[mTASK] Se4Te2Ti3 [P-6m2, hexagonal], fixed Mo3Se4Te2 cell: DOS near EF (about ±0.2 eV) = 0.478 states/eV per atom
[r²SCAN+rVV10] RuCu5Al4 [P3m1]: DOS near EF (about ±0.2 eV) = 0.391 states/eV per atom, spin polarization around the Fermi energy = 1.61 %, largest on-site spin moment = 1.035 μB
[DFT-LDA] intermetallic Ag8Pb [I4/mmm, tetragonal] (remark: doubtful): DOS near EF (about ±0.2 eV) = 0.227 states/eV per atom
[vdW-DF3-opt2] CdO [Fm-3m], -2% biaxial strain in the (001) plane: DOS near EF (about ±0.2 eV) = 0.141 states/eV per atom, E(ε) − E(0) = 7.469 meV per atom, ⟨σ∥⟩ (tension positive) = -4.683 GPa
[r²SCAN] NiPSbZr2 [P6_3/mmc, hexagonal], (0001)-plane biaxial strain: +1.2%: DOS near EF (about ±0.2 eV) = 0.526 states/eV per atom, E(ε) − E(0) = 2.118 meV per atom, ⟨σ∥⟩ (tension positive) = 1.858 GPa
[WC] intermetallic Ru6PtPd [Fm-3m, cubic], fixed Fe6PtPd cell: DOS near EF (about ±0.2 eV) = 0.904 states/eV per atom
[GGA-PBEsol] Sc4FeCo3 [P4/mmm] (remark: doubtful): DOS near EF (about ±0.2 eV) = 0.663 states/eV per atom
[HSE06+D3(BJ)] AsHgSb [R3m, rhombohedral]: DOS near EF (about ±0.2 eV) = 0.172 states/eV per atom, avg. Fermi velocity vF = 7.125 10⁵ m/s
[rev-vdW-DF2] intermetallic Hf2VW3 [P4/mmm, tetragonal], fixed Ta2VW3 cell: DOS near EF (about ±0.2 eV) = 1.270 states/eV per atom
[AM05] V2Pd3Pt3 [Pmmm]: DOS near EF (about ±0.2 eV) = 0.922 states/eV per atom, spin polarization around the Fermi energy = 17.31 %, largest on-site spin moment = 0.290 μB
[GGA-PBEsol] N2SbU2 [P-3m1, trigonal]: DOS near EF (about ±0.2 eV) = 1.727 states/eV per atom, spin polarization around the Fermi energy = 74.51 %, shear modulus (VRH average) = 72.23 GPa, isotropic Young's modulus in the Voigt–Reuss–Hill (VRH) scheme = 184.7 GPa, elastic tensor component C11 = 236.7 GPa, elastic tensor component C12 = 118.2 GPa
[DFT-LDA] intermetallic TiCu5 [F-43m, cubic], +1.5% axial strain along [110] at fixed cross-section: DOS near EF (about ±0.2 eV) = 0.710 states/eV per atom